Simulation summary

| Compound | System | Method | Remark | Distance from the attacked Hf to the leaving O [Å] | Distance from the attacked Hf to the molecule's attacking H [Å] | Distance from the molecule's attacking H to the transferred H [Å] | Distance from the leaving O to the transferred H [Å] |
|---|---|---|---|---|---|---|---|
| amorphous Hf2Si2O5N2 | reaction Hf-O + H2 → Hf-H + H-O of one molecule with one Hf-O bond, at one 2.21 Å bond picked for a low transition state, with the attacked Hf bonded to 6 O, and the leaving O to 3 Hf at angles of 99° and 137° to the bond, in the product | r2SCAN+rVV10 | a learned potential made the glass; other bonds change too; the attacked bond doesn't fully break | 2.38 | 2.08 | 3.55 | 0.97 |